First-principles data

At the r2SCAN meta-GGA level, Zn3CdSe2Te2(11-20) surface [R3m] (4.2 Å slab) shows an electron affinity of 3.16 eV. According to r2SCAN meta-GGA, Rh3Ir2(010) surface [P21/m] (5.7 Å slab) has a surface energy of 2.85 J/m². At the rev-vdW-DF2 level, Hf2NbC3 [P-3m1] shows a density of states within about 0.4 eV of the Fermi level of 0.251 states/eV per atom. At the HISS level, a two-dimensional crystal of Ga2Mg2S2Se3 [P-3m1] (2 layers thick) shows an electron affinity of 3.53 eV.